Calculated properties

SnSi7 in No. 115 ((001) in-plane biaxial strain of -1.2%) was studied in rSCAN, where its strain energy equals 3.247 meV per atom and its average in-plane normal stress (+ tensile, − compressive) equals -2.032 GPa. CoNi2 in I4/mmm (-1% biaxial strain in the (001) plane) was studied in EAM (force field), where its strain energy equals 1.597 meV per atom and its average in-plane normal stress (+ tensile, − compressive) equals -2.198 GPa. Within PBEsol+D3(BJ), Ba2LuPO6 in Fm-3m (+1.6% biaxial strain in the (001) plane) is found to have a strain energy of 6.228 meV per atom and an average in-plane normal stress (+ tensile, − compressive) of 5.149 GPa. trigonal NbLiO3 ((0001) in-plane biaxial strain of +1%) was studied in DFT (PBEsol), where its strain energy equals 1.147 meV per atom and its average in-plane normal stress (+ tensile, − compressive) equals 2.122 GPa. Sn2Ti2Te3SSe4 in No. 1 (strained +3.6% in shear between [010] and [001]) was studied in DFT (r2SCAN), where its strain energy equals 1.402 meV per atom and its shearing stress (τ) equals 0.376 GPa. Within DFT (r2SCAN), CaBa3Te4 in No. 65 ((001) in-plane biaxial strain of +2%) is found to have a strain energy of 6.086 meV per atom and an average in-plane normal stress (+ tensile, − compressive) of 1.153 GPa. Within SevenNet-0 (machine-learned potential), Ga2In3P4As in No. 44 (-1.5% biaxial (001) strain at constant perpendicular cell length) is found to have a strain energy of 4.824 meV per atom and an average in-plane normal stress (+ tensile, − compressive) of -2.170 GPa. In5PSb4 in R3m (+3% biaxial strain in the (0001) plane) was studied in MACE-MPA-0 (machine-learned potential), where its strain energy equals 16.28 meV per atom and its average in-plane normal stress (+ tensile, − compressive) equals 2.456 GPa. Within PET-OMAD-S (machine-learned potential), Li3BrICl in No. 9 ((100) in-plane biaxial strain of -1.5%) is found to have a strain energy of 1.217 meV per atom and an average in-plane normal stress (+ tensile, − compressive) of -0.536 GPa. Within PET-OMat-S (machine-learned potential), MoLuO4Cl in No. 2 ((001) in-plane biaxial strain of +1%) is found to have a strain energy of 1.644 meV per atom and an average in-plane normal stress (+ tensile, − compressive) of 1.479 GPa. ZnHg2SeTe2 in No. 44 (uniaxial strain ε = -2.4% along [100]) was studied in Stillinger-Weber (force field), where its strain energy equals 1.536 meV per atom and its uniaxial stress (tension positive) equals -0.660 GPa. CuLaMgP2 in No. 156 ((11-20) in-plane biaxial strain of -0.8%) was studied in r2SCAN+SOC, where its strain energy equals 1.358 meV per atom and its average in-plane normal stress (+ tensile, − compressive) equals -1.337 GPa.